Calculated properties

amorphous Ga-Zn-O with Ga:Zn = 5:1, O atom (bonded to 2 Ga and 1 Zn; 3.67 Å from the defect) at interstitial H (charge +1; as a hydroxyl; nearest metals Ga at 2.4 Å, Ga at 2.4 Å, Ga at 2.5 Å, Ga at 2.9 Å and Zn at 3.1 Å) by DFT-r2SCAN (remark: not checked against measurements; a learned potential made the glass; without the cell's charged background, about 0.2 eV higher per unit of positive charge; with the core hole its sign may differ) -> initial-state O 1s core-level binding energy shift relative to the O average in the defect-free film 0.14 eV, initial-state chemical shift of the O 1s XPS binding energy from the same atom's defect-free value 0.20 eV
non-crystalline Sc$_2$O$_3$, one triplet O2 molecule, single-cell bottleneck, center-to-nearest-atom distance 1.57 Å in the pristine glass, closest approach 2.22 Å between O and Sc by r2SCAN+rVV10 (remark: not checked against measurements; a learned potential made the glass; bonds of the glass change; the search can miss sites where the gas takes an electron or reacts; for the intact gas, which may also react with the glass; what the saddle joins is unconfirmed; the gas is partly an ion, which semilocal DFT favours; some of the gas's spin passes to the glass; a lower path may be missing; the top is approximate, as no saddle converged) -> E$_{TS}$ − E$_{gas}$ for permeation (TS: highest point of the easiest path through the glass, gas: free-gas reference state) 3.48 eV, diffusion barrier (highest point on the lowest-barrier path through the glass, relative to the lowest-energy site) 1.75 eV, ZPE correction to the permeation barrier 0.04 eV
gallium antimonide (space group F$\bar{4}$3m, cubic), Sb-site Te in the core of the 30° Sb-core Shockley partial, Burgers vector 1/6⟨112⟩, line along ⟨110⟩, glide plane (111), core structure: glide set, with its core atoms paired along the line, one defect per 17.3 Å of line by DFT-r2SCAN -> nearest-neighbor distance of Te in bulk, q = +1 2.76 Å, Löwdin charge of Te in the bulk, charge state +1 0.28 e
interstitial H near the interface of amorphous Al2O3 on monolayer MoS2, 2.4 Å into the amorphous Al2O3 from interface 1, bonded to 1 O at charge +1, bonded to 1 H at charge -1, Fermi level at the VBM of monolayer MoS2, against H2 molecules by r2SCAN+rVV10 (remark: one site in one model; not checked against measurements) -> defect formation energy E$_f$ for q = 0 2.12 eV
sapphire (alumina), $\mathrm{Ca_{Al}}$ defect, charge +1, spin 1, about C1 symmetry, nucleus: Al with 6 O at 1.80 to 2.16 Å, 2.16 Å from the atom with the most spin by DD-PBE0 on HSE06 geometries -> ²⁷Al nuclear quadrupole coupling constant (NQCC) -6.45 MHz, Voronoi atomic spin population ρ -0.008 electrons
($\bar{1}$11) surface of β-ZrF$_4$, ligand transfer F* + GaCl3 → Cl* + GaFCl2, which hands Cl to a top Zr atom (originally bonded to 6 F), surface unit cell of 1.80 nm² by transition-state theory on RPBE//r2SCAN+rVV10 (remark: r2SCAN+rVV10 missed its lab check on barriers; a higher saddle may lie on the way; a lower path may exist; the barrier may be largely the molecule's release from another site) -> log10 of the rate of passing over the activation barrier in s⁻¹ per available site, gas reactant at 1 Torr, 150 °C -11.5, log10 of the rate of passing over the activation barrier in s⁻¹ per available site, gas reactant at 1 Torr, 250 °C -9.4, log10 of the rate of passing over the activation barrier in s⁻¹ per available site, gas reactant at 1 Torr, 350 °C -7.9
the gas-phase protolysis Sn(CH3)F3 + HF → SnF4 + CH4 by transition-state theory with Eckart tunneling on r2SCAN-D4//ωB97X-D3(BJ) (remark: the same calculation in ωB97M-V missed its lab check on rates) -> common logarithm of the high-pressure limiting rate coefficient in cm³ molecule⁻¹ s⁻¹ at 100 °C -26.7, common logarithm of the high-pressure limiting rate coefficient in cm³ molecule⁻¹ s⁻¹ at 200 °C -23.9, common logarithm of the high-pressure limiting rate coefficient in cm³ molecule⁻¹ s⁻¹ at 300 °C -22.1, common logarithm of the high-pressure limiting rate coefficient in cm³ molecule⁻¹ s⁻¹ at 400 °C -20.7
ZnInGaO4 (space group R3m), W on In's site, ordered model, charge +2, 1 unpaired electron, no free-carrier scattering, 1e20 defects/cm³ by PBEsol (partly with r2SCAN force constants) + T-matrix and Boltzmann transport (remark: the same calculation in r2SCAN missed its lab check on dopants that give free carriers; leaves out scattering by the defect's spin or reorientation; the change in the bonds probably reaches beyond the atoms calculated; the real, disordered material conducts heat much less well; sensitive to a small gap between the defect's levels) -> average phonon-defect scattering rate at 0.5 THz due to the mass difference only 0.0065 ns⁻¹, average phonon-defect scattering rate at 1 THz due to the mass difference only 0.12 ns⁻¹, average phonon-defect scattering rate at 1.5 THz due to the mass difference only 0.79 ns⁻¹, average phonon-defect scattering rate at 2 THz due to the mass difference only 10 ns⁻¹, average phonon-defect scattering rate at 3 THz due to the mass difference only 15 ns⁻¹, average phonon-defect scattering rate at 4 THz due to the mass difference only 21 ns⁻¹
reaction Ni(CH2CHCH2)(Cp)* → Ni(Cp)* + CH2CHCH2* on Si-terminated NiSi2(111) precovered with 5.2 I per nm², 1.15 nm² surface supercell by harmonic transition-state theory on r2SCAN+rVV10//rev-vdW-DF2 (remark: the same calculation in rev-vdW-DF2 missed its lab check on clean surfaces' barriers; may be too fast, as any rise to the separated fragments isn't counted) -> log10 of the rate constant of the forward reaction in s⁻¹ at 200 °C 9.2, log10 of the rate constant of the forward reaction in s⁻¹ at 300 °C 10.0, log10 of the rate constant of the forward reaction in s⁻¹ at 400 °C 10.5
amorphous Ta$_2$O$_5$ surface at a coverage of 4.7 OH per nm², surface O atom (bonded to H and Ta, and to Ta of the adsorbate; level with the adsorbate-free surface's top heavy atom) beside the adsorbed product of the step O-Ta(NMe2)4* + H2O → O-Ta(NMe2)3(OH)* + HNMe2 (earlier: Ta(NMe2)5 binds at O-H and loses NMe2 as HNMe2), areal coverage of 0.79 per square nanometer by r2SCAN ΔSCF on r2SCAN+rVV10 geometries (remark: its lab check passed, but had no case like this; one small patch, and a learned potential made the glass; the surface is metastable, as it has a lower form; the product may have lower forms) -> BE(O 1s) relative to E$_{vac}$ of the surface prior to adsorption (single-line experimental calibration) 536.87 eV, ΔE$_B$(O 1s) relative to the substrate line 1.64 eV, O 1s BE shift from the substrate line (initial-state part only) 0.54 eV, O 1s XPS shift due to final-state effects, measured from the substrate's own peak 1.10 eV
OH-terminated amorphous SiO$_2$ (4.1 OH nm⁻²), band of the Si-O stretch of OH bonded to Si (mixed with the motion of the slab's own bonds; one mode per cell) at the reacting site after the step O-H* + O-SiCl3* → (O)2SiCl2* + HCl (earlier: SiCl4 binds at O-H and loses Cl as HCl), 1.5 nm² supercell by rev-vdW-DF2 (remark: not checked against measurements; one small patch, and a learned potential made the glass; the product may have lower forms) -> IR intensity per cell from the dynamic dipole normal to the surface 12 km/mol
nickel germanide (space group Pnma, orthorhombic), MnP prototype, b < a < c setting, pure shear stress on (101) along [010], other strains free to relax by DFT-r2SCAN -> d(Ni–Ni) (most elongated Ni–Ni bond, shear strain γ = 0%) 2.817 Å, d(Ni–Ni) (most elongated Ni–Ni bond, shear strain γ = 1.4%) 2.838 Å, d(Ni–Ni) (most elongated Ni–Ni bond, shear strain γ = 3.5%) 2.875 Å, d(Ni–Ni) (most elongated Ni–Ni bond, shear strain γ = 7%) 2.973 Å, d(Ni–Ni) (most elongated Ni–Ni bond, shear strain γ = 8.8%) 3.060 Å, d(Ni–Ni) (most elongated Ni–Ni bond, shear strain γ = 10.5%) 3.198 Å